Task: estimate the r²SCAN result for Ru (Fm-3m) (in shear on (111) along [11-2], other stresses relaxed) (remark: not checked against measurements; approximate; only a few wavevectors were tested).
Answer: soft-phonon-limited theoretical strength (true stress) 14.3 GPa and engineering shear strain at which the crystal first becomes unstable 9.6 %

Task: estimate the transition-state theory on r2SCAN+rVV10 result for the reaction Si-N + HCl → Si-Cl + H-N of one molecule with one Si-N bond in Si52N56H16 model of Si-rich a-SiN:H with 13% hydrogen content (at one 1.73 Å bond picked as typical, with the attacked Si bonded to 1 H, 2 N and 1 Si, and the leaving N to 3 Si at angles of 108° and 127° to the bond) (remark: not checked against measurements; the glass is a bond-switching model; the highest of 2 saddles; rough, as the saddle's unstable mode wasn't resolved; the attacked bond doesn't fully break; a higher saddle may lie on the way; no tunnelling or back reaction).
Answer: log10(A/s⁻¹) at 25 °C (ZPE term included in A) 10.8, log10 of the rate constant in s⁻¹ from the pre-reaction complex at 400 °C -1.6, log10(r/s⁻¹) for the per-bond rate r at 400 °C and an equilibrium gas pressure of 1 bar -5.7, log10(A/s⁻¹) at 400 °C (ZPE term included in A) 11.5, log10 of the rate constant in s⁻¹ from the pre-reaction complex at 900 °C 4.1 and log10(r/s⁻¹) for the per-bond rate r at 900 °C and an equilibrium gas pressure of 1 bar -1.1

Task: estimate the CCSD(T)//ωB97X-D3(BJ) result for the gas-phase dissociative ionization e⁻ + Te(tBu)Cl → TeCl + tBu⁺ + 2 e⁻ (remark: not checked against measurements).
Answer: minimum energy thermochemically required for the reaction at 0 K 8.94 eV

Task: estimate the r2SCAN+rVV10 result for the reaction Ga-O + HCl → Ga-Cl + H-O of one molecule with one Ga-O bond in amorphous Ga2O3 network (at one 2.03 Å bond picked for a low transition state, with the attacked Ga bonded to 5 O, and the leaving O to 4 Ga at angles of 92°, 94° and 138° to the bond, in the product) (remark: a learned potential made the glass; other bonds change too; the molecule splits at another bond first).
Answer: Ga(attacked)–O(leaving) distance 2.93 Å, r(Ga_attacked–Cl_molecule) 2.40 Å, distance between the attacking molecule's chlorine and the transferring hydrogen 2.93 Å and distance between the leaving O and the transferred H 0.99 Å